Simulation summary

| Compound | Case | Functional | Remark | Segregation energy at the most favorable site relative to the corresponding bulk Al3Sc site, negative if segregating [eV] |
|---|---|---|---|---|
| Zn substituting for Sc at the Σ5 (210)[001] symmetric tilt grain boundary in L12 Al3Sc | 0.89 solute atoms per nm² | RPBE | not checked against measurements | -0.74 |